ZnMnS₂ (space group P3m1, no. 156) by PBEsol (remark: not the ground state) -> largest atomic spin magnetic moment 4.165 μ_B